First-principles data

diamond cubic silicon, Te substitutional complexed with a Pt substitutional, charge +1, spin 1/2, about Cs symmetry, nucleus: Si with 1 Pt at 2.32 Å and 3 Si at 2.33 to 2.41 Å, 2.32 Å from the atom with the most spin, mean of 2 alike / DD-PBE0 on HSE06 geometries (remark: the isotropic part lacks core polarization) / ²⁹Si isotropic hf coupling (Axx + Ayy + Azz)/3: -18.8 MHz / silicon-29 dipolar hyperfine coupling constant (A∥ − A_iso)/2: -5.63 MHz
β-Si3N4 [P63/m], Ag on Si's site, charge -1, spin 1, about Cs symmetry, nucleus: Si with 4 N at 1.64 to 1.75 Å, 3.0 Å from the atom with the most spin, mean of 2 alike / DD-PBE0 on HSE06 geometries (remark: the isotropic part lacks core polarization) / ²⁹Si isotropic hf coupling (Axx + Ayy + Azz)/3: 3.62 MHz / silicon-29 dipolar hyperfine coupling constant (A∥ − A_iso)/2: -0.35 MHz
4H-SiC [P63mc], Sc on Si's site next to vanadium (V, which isn't a vacancy) on Si's site, 4H polytype, charge -1, spin 1/2, on the quasi-cubic site of Si and the quasi-cubic site of Si, about C1 symmetry, nucleus: Si with 4 C at 1.87 to 1.90 Å, 3.05 Å from the atom with the most spin, mean of 2 alike / HSE06 (remark: the isotropic part lacks core polarization) / ²⁹Si isotropic hf coupling (Axx + Ayy + Azz)/3: -28.9 MHz / silicon-29 dipolar hyperfine coupling constant (A∥ − A_iso)/2: -1.56 MHz
zinc-blende Si₀.₅Ge₀.₅ [F4̄3m, cubic], Au on the Si site, an ordered alloy, charge +1, spin 1, about C1 symmetry, nucleus: Si with 4 Ge at 2.38 to 2.42 Å, 3.98 Å from the atom with the most spin / DD-PBE0 on HSE06 geometries (remark: the ground state is unsure; the isotropic part lacks core polarization) / ²⁹Si isotropic hf coupling (Axx + Ayy + Azz)/3: -4.95 MHz / silicon-29 dipolar hyperfine coupling constant (A∥ − A_iso)/2: -1.82 MHz